crystal  case  functional  remark  net s spin on the atom (in its PAW sphere) [electrons]  net p spin on the atom (in its PAW sphere) [electrons]  net d spin on the atom (in its PAW sphere) [electrons]
low-density amorphous structure of InGaZnO4 at 5.53 grams per cubic centimetre  Ga atom (neighbours O at 1.82, 1.86 and 1.86 Å; H at 1.58 Å; nearest metal Zn at 3.13 Å; 1.58 Å from the defect) at an O vacancy holding one H (charge 0; as H on metal; the missing O was bonded to 1 In and 2 Ga; nearest metals Ga at 1.7 Å, In at 2.3 Å, Ga at 2.5 Å, Ga at 3.5 Å and Zn at 3.6 Å)  LAK on r2SCAN geometries  a learned potential made the glass; it may ionize in a larger cell; this form is never the stable one in HSE06  0.005  0.008  0.002